MACE-MPA-0 (machine-learned potential) gives a neutral vacant Cu site in Co₂NiCu [P3m1, No. 156] (36 atoms per supercell, pure elements as reference) a formation energy of 1.23 eV.

r2SCAN gives In₂Sn(001) surface [C2/m, No. 12] (6.5 Å slab) a mean distance to the nearest neighbour of 3.079 Å, a distance between the film's outermost nuclei of 4.704 Å and a shortest distance between two atoms of 3.061 Å.

PBEsol gives hexagonal diamond silicon(101̄1) surface (4.4 Å slab, dangling bonds saturated with H) a calculated smallest direct gap of 1.903 eV. Experimentally, bulk Si (phase not stated) has a smallest direct gap of 3.4 eV (4 K).

r2SCAN gives P replacing O (site 2 of 4) in monocalcium aluminate [P2₁/m, No. 11] (dopant: P, 12.5%) (remark: doubtful) a net spin moment of the cell of 0.200 μB and a largest spin moment on one atom of 0.099 μB.